PBE gives a neutral Ta monovacancy in trigonal ordered Ta0.5Nb0.5C [P3m1] (36-atom cell, from the pure elements) a formation energy of 4.81 eV.

PBEsol predicts that hexagonal Y8Bi3SbS6 [P-6m2] has a volume of 27.0 Å³ per atom.

WC gives Sn2Pb2Se3S [I4/mmm] (remark: doubtful: it includes the strain energy of another functional's geometry) an energy of mixing from SnPbSe2 and SnPbS2 in the P4/mmm structure of 4.129 meV/atom.

PBEsol predicts that the (10-10) face of trigonal ZrTa2C3 [P-3m1] (8.3 Å film) has a mean distance to the nearest neighbour of 2.088 Å, a distance between the film's outermost nuclei of 7.035 Å and a shortest distance between two atoms of 1.995 Å.

r2SCAN+rVV10 gives monoclinic ordered Sn0.1875Si0.125Ge0.6875 [Pm] a volume of 24.5 Å³ per atom.

PBEsol gives Ge on the Sb site in tetragonal Na2Mn2AsSb [P4mm] (1 in 4) (remark: not the ground state) a density of states within about 0.4 eV of the Fermi level of 0.626 states/eV per atom, a spin polarisation near the Fermi level of -15.41 %, a net spin moment of the cell of 16.28 μB and a largest spin moment on one atom of 2.225 μB.

MACE-MPA-0 (machine-learned potential) predicts that a neutral O monovacancy (site 3 of 4) in monoclinic NbTi3O8 [P2/m] (24-atom cell, from the pure elements) has a formation energy of 5.24 eV.

vdW-DF-C09 gives the (110) surface of ScYN2 [P4/mmm] (7.0 Å film) an electron affinity of 2.96 eV.

LDA predicts that the (11-20) face of trigonal Ge3SSeTe [P3m1] (6.0 Å film) has an ionization potential of 4.89 eV.

PBEsol gives Ni3Sn [P63/mmc] a lattice constant a of 5.230 Å and a lattice constant c of 4.195 Å. As measured, it has a = 5.298 Å (LT, Mg3Cd type, XRD).

PBE+D3 gives wurtzite silicon carbide a calculated smallest direct gap of 3.963 eV. Experiment gives SiC (cubic, F-43m) a smallest direct gap of 6.0 eV (300 K).

PBE predicts that monoclinic W3S4Se2 [Cm] (remark: doubtful: it includes the strain energy of another functional's geometry) has a formation energy of -0.72 eV per atom.

HSE06 gives a sheet of Sb4SeSTe4 [Pm] (2 layers) (remark: doubtful) an electron affinity of 4.27 eV.

rVV10 predicts that a 2D sheet of rhombohedral GeBiSbTe4 [R3m] (2 layers) (remark: doubtful) has a work function of 4.54 eV.

PBE+D3(BJ) gives a 2D sheet of orthorhombic CeLaTe6 [Amm2] (2 layers) a largest spin moment on one atom of 0.563 μB.

PBE gives the (11-20) face of rhombohedral CoAg [R-3m] (5.3 Å film) (remark: doubtful: it includes the strain energy of another functional's geometry) a surface energy of 1.37 J/m².